Task: estimate the PBE0 result for Br on the Se site (site 3 of 3) in wurtzite-stannite Cu2CdGeSe4 (1-in-16 replacement).
Answer: computed HOMO-LUMO energy gap ΔEHL 0.919 eV, net magnetic moment of the simulation cell (spin only) 1 μB and largest atomic spin magnetic moment 0.207 μB

Task: estimate the SevenNet-0 (machine-learned potential) result for Fe substituting for Mg in wurtzite MgTe (P63mc) (1 in 24).
Answer: substitution energy E_sub 2.38 eV

Task: estimate the r2SCAN result for As substituting for Zn in ZnTe (F-43m) (1 in 27).
Answer: lattice parameter along the a axis 6.141 Å, average bond length at the dopant site (4 nearest neighbors) 2.836 Å and relative change in volume per atom 1.286 %

Q: What does r2SCAN give for ordered Hf0.5Zr0.5Si (Amm2, #38)?
A: The lattice parameter along the a axis is 3.740 Å, the lattice parameter b is 3.733 Å and the lattice parameter c is 9.865 Å.

Task: estimate the PET-MAD-S 1.6 (machine-learned potential) result for ordered Sn0.2Ge0.8Se0.8Te0.2 (11-20) (R3m, #160) (6.0 Å thick layer).
Answer: E_surf 0.40 J m-2

Task: estimate the TASK result for D019 Co3Pt (0001) (P63/mmc, #194) (4.1 Å thick layer).
Answer: magnetization M 1.71 μ_B/atom

Task: estimate the N12 result for tetragonal SrCuO2.
Answer: N(E) within ~0.4 eV of EF 0.212 states/eV per atom, VRH shear modulus G 68.35 GPa, polycrystalline Young's modulus (Hill) 172.1 GPa, elastic modulus C11 257.9 GPa, elastic modulus C12 125.0 GPa and elastic modulus C13 44.04 GPa

Q: What does r²SCAN+D3(BJ) give for an isolated sheet of TiHfTaSe6 (Cm, #8) (1 monolayer)?
A: The N(E) within ~0.2 eV of EF is 0.397 states/eV per atom.